{"compound": "diamond cubic Si", "space_group": "Fd-3m", "system": "Sb on Si's site next to interstitial Si, charge 0, spin 1/2, about Cs symmetry, nucleus: Si with 4 Si at 2.35 to 2.41 Å, 3.21 Å from the atom with the most spin, mean of 2 alike", "method": "HSE06", "Voronoi spin population of the atom [electrons]": 0.026, "l = 0 projected spin population in the atom's PAW sphere [electrons]": 0.008, "site-projected net spin of p character (PAW sphere) [electrons]": 0.005, "d-projected spin magnetization within the atom's PAW sphere [electrons]": 0.001}